{"compound": "rutile tin(IV) oxide", "system": "neutral interstitial O (O_{i}), 24-atom cell, Sn-rich growth conditions", "method": "PBEsol+D3(BJ)", "remark": "doubtful: it includes the strain energy of another functional's geometry", "E_form [eV]": 4.60}
{"compound": "zinc metavanadate", "space_group": "C2, no. 5", "system": "neutral Zn-on-vanadium antisite (Zn_{V}), 36-site supercell, all Δμ = 0 relative to the elemental phases", "method": "r²SCAN", "remark": "doubtful: it includes the strain energy of another functional's geometry", "E_form [eV]": 9.48}
{"compound": "Si4C3Ge", "space_group": "Amm2, no. 38", "system": "neutral missing Ge atom (v_{Ge}), 32-site supercell, all Δμ = 0 relative to the elemental phases", "method": "PET-OMat-S (machine-learned potential)", "E_form [eV]": -0.67}
{"compound": "SiC", "space_group": "P3m1", "system": "neutral O interstitial, 40-atom cell, from the pure elements", "method": "LDA", "remark": "doubtful: it includes the strain energy of another functional's geometry", "E_form [eV]": 0.50}
{"compound": "SiGe", "space_group": "P1, no. 1", "system": "neutral Ge-on-Si antisite (Ge_{Si}) (site 6 of 6), 48-atom cell, Ge-rich growth conditions", "method": "PET-OMAD-S (machine-learned potential)", "E_form [eV]": 0.04}
{"compound": "CoNi3Si8", "space_group": "Pm-3m", "system": "neutral Si vacancy, 24-atom cell, from the pure elements", "method": "PBEsol", "E_form [eV]": 1.75}
{"compound": "HfZrH4", "space_group": "C2/m, no. 12", "system": "neutral N interstitial defect (N_{i}), 24-site supercell, all Δμ = 0 relative to the elemental phases", "method": "r²SCAN", "remark": "doubtful: it includes the strain energy of another functional's geometry", "E_form [eV]": -0.02}
{"compound": "GeSi5N8", "space_group": "R-3m, no. 166", "system": "neutral interstitial N (N_{i}), 28-site supercell, all Δμ = 0 relative to the elemental phases", "method": "r²SCAN", "E_form [eV]": 5.77}